crystal; case; theory; ΔBE(Al 2p3/2) vs. the substrate peak [eV]; Al 2p3/2 initial-state shift vs. the substrate line [eV]; Al 2p3/2 final-state shift vs. the substrate line [eV]
hydroxylated α-Al2O3(0001), with 15.3 bridging OH per nm²; "surface Al atom (bonded to 6 O; 1.2 Å below the surface's top heavy atom; one of 7 alike)"; r²SCAN ΔSCF on r²SCAN+rVV10 geometries; 0.28; 0.07; 0.21